DFT results

| formula | space group | system | method | remark | result |
|---|---|---|---|---|---|
| CoSi | No. 198 | free-standing wire, 0.59 nm across and running along [111],, 20 atoms per unit cell, composition Co₁₀Si₁₀ | PBEsol on rescaled r²SCAN geometries | not checked against measurements | excess energy over the bulk crystal (0 K) 1.315 eV/atom; excess energy per nominal surface area (0 K) 2.97 J/m² |
| RuSi | Pm-3m | free-standing 0.47 nm diameter [100] nanowire, 4 atoms per repeat, as Ru2Si2 | r2SCAN | not checked against measurements | excess energy over the bulk crystal (0 K) 1.747 eV/atom; excess energy per nominal surface area (0 K) 2.63 J/m² |
| Au | No. 225 | free-standing wire, 0.87 nm across and running along [100],, 14 atoms in one repeat length | RPBE on rescaled r²SCAN geometries | not checked against measurements; partly reconstructed from the ideal cut | excess energy over the bulk crystal (0 K) 0.384 eV/atom; excess energy per nominal surface area (0 K) 0.74 J/m² |
| WSi₂ | No. 139 | isolated 0.23 nm thick (110) slab, 1-atom-thick layer | RPBE on rescaled r²SCAN geometries | not checked against measurements | excess energy over the bulk crystal (0 K) 1.641 eV/atom; excess energy per nominal surface area (0 K) 2.18 J/m² |
| TiN | No. 225 | isolated 0.64 nm thick (100) slab, 3 ML thick | r2SCAN | not checked against measurements | excess energy over the bulk crystal (0 K) 0.274 eV/atom; excess energy per nominal surface area (0 K) 1.47 J/m² |
| MoSi₂ | No. 139 | free-standing wire, 0.63 nm across and running along [001],, 18 atoms per unit cell, composition Mo₆Si₁₂ | RPBE on rescaled r²SCAN geometries | not checked against measurements | excess energy over the bulk crystal (0 K) 1.089 eV/atom; excess energy per nominal surface area (0 K) 2.01 J/m² |
| Co | Fm-3m | free-standing 1.4 nm thick (111) film, 7 atomic layers | r²SCAN on rescaled PBEsol geometries | not checked against measurements | excess energy over the bulk crystal (0 K) 0.227 eV/atom; excess energy per nominal surface area (0 K) 2.38 J/m² |
| Al | No. 225 | free-standing wire, 1.27 nm across and running along [100],, 32 atoms in one repeat length | RPBE on rescaled r²SCAN geometries | not checked against measurements | excess energy over the bulk crystal (0 K) 0.314 eV/atom; excess energy per nominal surface area (0 K) 0.97 J/m² |
| Ta | No. 229 | isolated 1.17 nm thick (110) slab, 5 ML thick | RPBE on rescaled r²SCAN geometries | not checked against measurements | excess energy over the bulk crystal (0 K) 0.437 eV/atom; excess energy per nominal surface area (0 K) 2.22 J/m² |
| Al₃Sc | No. 221 | free-standing wire, 1.16 nm across and running along [110],, 36 atoms per unit cell, composition Al₂₇Sc₉ | RPBE on rescaled r²SCAN geometries | not checked against measurements | excess energy over the bulk crystal (0 K) 0.495 eV/atom; excess energy per nominal surface area (0 K) 1.32 J/m² |
| NiSi₂ | No. 225 | isolated 0.45 nm thick (100) slab, 3 atomic planes thick, silicon outermost on each side | RPBE on rescaled r²SCAN geometries | not checked against measurements | excess energy over the bulk crystal (0 K, surplus atoms referred to diamond Si) 0.559 eV/atom; excess energy per nominal surface area (0 K, surplus atoms referred to diamond Si) 1.49 J/m² |
| Rh | No. 225 | isolated 1.76 nm thick (111) slab, 8 ML thick | r2SCAN | not checked against measurements; the relaxation wasn't fully converged; magnetic here, unlike the bulk, perhaps spuriously | excess energy over the bulk crystal (0 K) 0.218 eV/atom; excess energy per nominal surface area (0 K) 2.23 J/m² |